Computed values

| crystal | symmetry | case | functional | remark | result |
|---|---|---|---|---|---|
| rhombohedral Ti2Pd2GeSi | R3m, #160 | - | DFT-PBEsol | - | Debye temperature from elastic constants 383.8 K |
| orthorhombic Cd2Mg2SSe3 | Amm2, #38 | - | DFT-r2SCAN | - | lowest optical-branch frequency at the BZ center (negative for an imaginary mode) 37.35 cm^-1 |
| CuAl2-type FeGe2 | - | - | DFT (LDA) | - | magnetic moment 0.36 μ_B/atom |
| tetragonal HgMg3O4 | P-4m2, #115 | - | MACE-MPA-0 (machine-learned potential) | - | average volume per atom 13.5 Å³ per atom |
| tetragonal NiGe | P4/nmm, #129 | -4.5% biaxial strain in the (110) plane | PET-MAD-S 1.6 (machine-learned potential) | - | lowest optical-branch frequency at the BZ center (negative for an imaginary mode) 82.87 cm^-1 |
| tetragonal Ti2Au | I4/mmm, #139 | - | HISS | without LO-TO splitting | highest Γ-point phonon frequency 332 cm^-1 |
| monoclinic Na2LiLu3S6 | C2/m, #12 | - | DFT-HSE06 | - | calculated band gap E_g 3.21 eV |
| hexagonal CsMgBr3 | P6_3/mmc, #194 | on the lattice of CsMgI3 | DFT-r2SCAN | without LO-TO splitting | highest Γ-point phonon frequency 272 cm^-1 |